Simulation summary

We ran r2SCAN with spin–orbit coupling on ScNiRh4Ga2 (P4/mmm) and found that its magnetocrystalline anisotropy K is 0.24 MJ/m³ and its magnetocrystalline anisotropy (MCA) is 0.17 meV per magnetic atom. We ran r2SCAN meta-GGA on triclinic SrWN3 (P1, #1) and found that its N rms displacement from equilibrium along a, ⟨u_a²⟩^(1/2), at 298 K is 0.078 angstrom, its rms displacement of N along the b axis at 298 K is 0.089 angstrom and its rms thermal displacement of N atoms parallel to c at 298 K is 0.086 angstrom. We ran r2SCAN+rVV10 on the 197Au Mössbauer parameters of monoclinic K2AuI (P2_1/m, #11) and found that its gold quadrupole splitting Δ is 1.92 mm/s, its Au-site Vzz is 17.5 ×10²¹ V/m² and its Au quadrupolar asymmetry parameter ηQ is 0.46. When tetragonal Ba2Au4In2Al (I4/mmm, #139) is calculated with r2SCAN meta-GGA, the Au-site Vzz is -27.4 ×10²¹ V/m² and the Au quadrupolar asymmetry parameter ηQ is 0.25.